ωB97X-D3(BJ) predicts that the gas-phase reaction SiCl(CH3)3 + Si(NH2)4 → Si(CH3)3(NHSi(NH2)3) + HCl (second reactant: a molecular model of an amino group; surface modeled: silicon nitride) has a transition-state entropy at 298 K and 1 bar (relative to the separated reactants, singlet path, step 2 of 2) of -166.1 J/(mol K) and a zero-point contribution to the transition-state enthalpy (relative to the separated reactants, singlet path, step 2 of 2) of -6.6 kJ/mol.

ωB97X-D3(BJ) gives the bimolecular oxidative-addition reaction between Pt(CH₃)₂(g) and N₂H₄(g) producing Pt(CH₃)₂(NH₂)₂(g) (remark: spin-contaminated) a transition-state entropy at 298 K and 1 bar (relative to the separated reactants, singlet path, step 2 of 2) of -169.2 J/(mol K) and a zero-point contribution to the transition-state enthalpy (relative to the separated reactants, singlet path, step 2 of 2) of -4.0 kJ/mol.

ωB97X-D3(BJ) gives the gas-phase ligand exchange Mo(CH2CHCH2)Cp(CO)2 + AlH3 → MoH(CH2CHCH2)(CO)2 + AlH2Cp a transition-state entropy at 298 K and 1 bar (relative to the separated reactants, singlet path, step 1 of 2) of -159.4 J/(mol K) and a zero-point contribution to the transition-state enthalpy (relative to the separated reactants, singlet path, step 1 of 2) of 8.4 kJ/mol.

ωB97X-D3(BJ) predicts that the homogeneous gas reaction MoOCl₄ + BCl₃ → Mo(BCl₂O)Cl₅ (addition route) has a transition-state entropy at 298 K and 1 bar (relative to the separated reactants, singlet path, step 1 of 2) of -171.9 J/(mol K) and a zero-point contribution to the transition-state enthalpy (relative to the separated reactants, singlet path, step 1 of 2) of 1.0 kJ/mol.

ωB97X-D3(BJ) gives the gas-phase silylation Ir(CH2CHCHCH2)Cp + SiH4 → Ir(CH2CHCHCH2)(SiH3) + CpH a transition-state entropy at 298 K and 1 bar (relative to the separated reactants, singlet path, step 2 of 2) of -139.9 J/(mol K) and a zero-point contribution to the transition-state enthalpy (relative to the separated reactants, singlet path, step 2 of 2) of 0.4 kJ/mol.

ωB97X-D3(BJ) predicts that the gas-phase reaction WF6 + Si(NH2)4 → W(NH2)F5 + SiF(NH2)3 (second reactant: a molecular model of an amino group; surface modeled: silicon nitride) has a transition-state entropy at 298 K and 1 bar (relative to the separated reactants, singlet path) of -177.1 J/(mol K) and a zero-point contribution to the transition-state enthalpy (relative to the separated reactants, singlet path) of 12.3 kJ/mol.

ωB97X-D3(BJ) predicts that the homogeneous gas reaction MoO₂Cl₂ + HCHO → Mo(HCOO)(OH)Cl₂ (addition route) has a transition-state entropy at 298 K and 1 bar (relative to the separated reactants, singlet path, step 2 of 2) of -187.2 J/(mol K) and a zero-point contribution to the transition-state enthalpy (relative to the separated reactants, singlet path, step 2 of 2) of 3.6 kJ/mol.

ωB97X-D3(BJ) predicts that the gas-phase silylation Rh(EtCp)(chd) + SiH4 → Rh(SiH3)(chd) + EtCpH (EtCpH: 1-ethylcyclopentadiene, chd: 1,3-cyclohexadiene) has a transition-state entropy at 298 K and 1 bar (relative to the separated reactants, singlet path, step 1 of 2) of -135.7 J/(mol K) and a zero-point contribution to the transition-state enthalpy (relative to the separated reactants, singlet path, step 1 of 2) of 0.5 kJ/mol.

ωB97X-D3(BJ) predicts that the gas-phase reaction Si(CH3)3(N(CH3)2) + Si(NH2)4 → Si(CH3)3(NH2) + Si(NH2)3(N(CH3)2) (second reactant: a molecular model of an amino group; surface modeled: silicon nitride) has a transition-state entropy at 298 K and 1 bar (relative to the separated reactants, singlet path, step 2 of 2) of -226.9 J/(mol K) and a zero-point contribution to the transition-state enthalpy (relative to the separated reactants, singlet path, step 2 of 2) of 16.5 kJ/mol.

ωB97X-D3(BJ) gives the gas-phase ligand exchange Pt(MeCp)(CH3)3 + AlH3 → PtH(MeCp)(CH3)2 + AlH2(CH3) a transition-state entropy at 298 K and 1 bar (relative to the separated reactants, singlet path, step 2 of 2) of -165.1 J/(mol K) and a zero-point contribution to the transition-state enthalpy (relative to the separated reactants, singlet path, step 2 of 2) of 11.3 kJ/mol.

ωB97X-D3(BJ) gives the gas-phase conversion of Ru(dmbd)(CO)₂ into RuH(dmbd)(CH₃)(CO)₂ through oxidative addition of CH₄ (dmbd: 2,3-dimethylbutadiene) a transition-state entropy at 298 K and 1 bar (relative to the separated reactants, singlet path, step 1 of 2) of -100.0 J/(mol K) and a zero-point contribution to the transition-state enthalpy (relative to the separated reactants, singlet path, step 1 of 2) of -1.6 kJ/mol.

ωB97X-D3(BJ) predicts that RhCl₃ + BH₃ → RhHCl₂ + BH₂Cl (gas-phase ligand exchange) (remark: a ground state's spin is unsure) has a transition-state entropy at 298 K and 1 bar (relative to the separated reactants, singlet path, step 1 of 2) of -164.6 J/(mol K) and a zero-point contribution to the transition-state enthalpy (relative to the separated reactants, singlet path, step 1 of 2) of 12.6 kJ/mol.

ωB97X-D3(BJ) gives the gas-phase formation of MoO₂(SiH₃)Br and SiH₃Br from MoO₂Br₂ and Si₂H₆ by silylation a transition-state entropy at 298 K and 1 bar (relative to the separated reactants, singlet path) of -170.1 J/(mol K) and a zero-point contribution to the transition-state enthalpy (relative to the separated reactants, singlet path) of 7.8 kJ/mol.

ωB97X-D3(BJ) gives MoF₆ + AlH(CH₃)₂ → MoHF₅ + Al(CH₃)₂F (gas-phase ligand exchange) a transition-state entropy at 298 K and 1 bar (relative to the separated reactants, singlet path, step 1 of 2) of -152.7 J/(mol K) and a zero-point contribution to the transition-state enthalpy (relative to the separated reactants, singlet path, step 1 of 2) of 5.6 kJ/mol.

ωB97X-D3(BJ) gives the gas-phase reaction Hf(N(CH3)2)4 + cyclo[NHSiH2NHSiH2] → Hf(NHSiH2NHSiH2N(CH3)2)(N(CH3)2)3 (second reactant: a molecular model of a silazane ring of two Si; surface modeled: silicon nitride) (remark: a structure keeps a stray imaginary mode) a transition-state entropy at 298 K and 1 bar (relative to the separated reactants, singlet path, step 2 of 2) of -227.3 J/(mol K) and a zero-point contribution to the transition-state enthalpy (relative to the separated reactants, singlet path, step 2 of 2) of 15.4 kJ/mol.

ωB97X-D3(BJ) predicts that gas-phase abstraction from CoCl₂ by CH₃ to form CoCl and CH₃Cl has a transition-state entropy at 298 K and 1 bar (relative to the separated reactants, triplet path) of -134.2 J/(mol K) and a zero-point contribution to the transition-state enthalpy (relative to the separated reactants, triplet path) of 13.1 kJ/mol.